DFT results

According to hybrid DFT (HSE06), Ni_C in cubic diamond (carbon) (charge -1, spin 3/2, about Td symmetry, nucleus: C with 4 C at 1.54 to 1.55 Å, 2.95 Å from the atom with the most spin, mean of 12 alike) has an isotropic ¹³C hyperfine coupling a of 2.25 MHz, an axial ¹³C hyperfine coupling b (A∥ = a + 2b) of 0.46 MHz, a net spin on the atom (in its Voronoi cell) of 0.010 electrons, a net s spin on the atom (in its PAW sphere) of 0.001 electrons and a net p spin on the atom (in its PAW sphere) of 0.006 electrons. At the hybrid DFT (HSE06) level, S on C's site next to vanadium (V, which isn't a vacancy) on Si's site in 4H-SiC (P63mc) (4H polytype, charge +2, spin 1/2, on the quasi-cubic site of C and the quasi-cubic site of Si, about Cs symmetry, nucleus: C with 3 Si at 1.87 to 1.92 Å and 1 V at 1.88 Å, 1.88 Å from the atom with the most spin) shows an isotropic ¹³C hyperfine coupling a of -18.5 MHz, an axial ¹³C hyperfine coupling b (A∥ = a + 2b) of -2.49 MHz, a net spin on the atom (in its Voronoi cell) of -0.053 electrons, a net s spin on the atom (in its PAW sphere) of -0.004 electrons and a net p spin on the atom (in its PAW sphere) of -0.036 electrons.